Simulation summary

We ran DD-PBE0 on HSE06 geometries on the beryllium-iron pair (Be(i)–Fe(Ga)) in GaN (charge +2, spin 5/2, about Cs symmetry, nucleus: Ga with 4 N at 1.93 to 1.95 Å, 3.2 Å from the atom with the most spin) and found that its ⁶⁹Ga quadrupole coupling constant is -5.87 MHz and its net spin within the atom's Voronoi cell is 0.012 electrons.
When the magnesium-aluminum pair (MgGa–AlGa) in beta-Ga2O3 (space group C2/m) (charge 0, spin 1/2, on the Ga site with 6 O at a mean 2.00 Å and the Ga site with 6 O at a mean 2.00 Å, about C1 symmetry, nucleus: Ga with 4 O at 1.81 to 1.86 Å, 3.23 Å from the atom with the most spin) is calculated with r²SCAN on HSE06 geometries, the ⁶⁹Ga quadrupole coupling constant is 16.9 MHz and the net spin within the atom's Voronoi cell is -0.003 electrons.